Calculated properties

Within r2SCAN+rVV10, lead polonide(311) (Fm-3m) is found to have a surface energy of 0.43 J/m^2. The (411) surface of BaZn11 (I41/amd) was studied in r2SCAN, where its surface energy equals 1.07 J/m^2.